First-principles data

1. L12 FePd3 [Pm-3m], (311) surface, 3.5 Å film: r2SCAN meta-GGA net spin moment 1.14 μ_B/atom
2. CrWN2 [R3m]: HSE06 hybrid DFT (remark: not the ground state) net spin moment 0.84 μ_B/atom
3. MnCrIr6 [P-6m2]: PBEsol+SOC net spin moment 0.31 μ_B/atom
4. tetragonal Co2NiGa3 intermetallic [P4/mmm], (110) face, 7.9 Å film: HISS net spin moment 0.62 μ_B/atom
5. tetragonal Pd4Ni5 intermetallic [I4/mmm]: HSE06 hybrid DFT net spin moment 0.58 μ_B/atom
6. tetragonal Ir4Co5 intermetallic [I4/mmm], (110) face, 11.0 Å film: DFT (PBEsol) net spin moment 0.79 μ_B/atom
7. monoclinic neodymium yttrium sulfide NdY3S6(100) surface [P2_1/m], 10.3 Å film: DFT (PBEsol) net spin moment 0.30 μ_B/atom
8. trigonal Mn2GeI6 [P-31m]: LDA (VWN) (remark: not the ground state) net spin moment 1.11 μ_B/atom
9. orthorhombic FeAl intermetallic [Imma], (010) face, 8.0 Å film: r2SCAN meta-GGA net spin moment 1.22 μ_B/atom
10. cubic HfFeIrGa intermetallic [F-43m], (110) face, 4.3 Å film: r2SCAN meta-GGA net spin moment 0.42 μ_B/atom
11. cubic cesium thallium manganese chloride Cs2TlMnCl6(110) surface [Fm-3m], 7.5 Å film: DFT (PBEsol) net spin moment 0.40 μ_B/atom
12. MnAu2Ag6 [C2/m], (001) surface, 18.1 Å film: r2SCAN meta-GGA net spin moment 0.51 μ_B/atom
13. monoclinic Zr2Ir2FeCo intermetallic [C2/m]: DFT (PBEsol) net spin moment 0.36 μ_B/atom
14. hexagonal zirconium manganese germanide ZrMn6Ge6(10-11) surface [P6/mmm], 3.8 Å film: r2SCAN meta-GGA net spin moment 1.71 μ_B/atom
15. monoclinic CoPt3Ni3 intermetallic [Cm]: DFT (PBEsol) net spin moment 0.66 μ_B/atom
16. tetragonal Fe2Ba2OSe2F2(100) surface [I4/mmm], 6.2 Å film: r2SCAN meta-GGA net spin moment 0.89 μ_B/atom